DFT results

According to HSE06 on r2SCAN geometries, an O atom (bonded to 2 In and 2 Ga at 1.88 to 2.31 Å) in amorphous ternary oxide containing indium and gallium in a mole ratio of 2 to 1 (melt-quench model no. 8, without defects) (remark: such values missed their lab check; a learned potential made the glass) has a quadrupole coupling C_Q of ¹⁷O of 3.03 MHz.